r2SCAN+rVV10 run on wurtzite ZnS doped with 4.17% Ca on the cation sites, fully relaxed Zn46Ca2S48 supercell, one special quasi-random structure (remark: not checked against measurements) finished: thickness-extensional coupling factor squared, k_t² = 1.1 %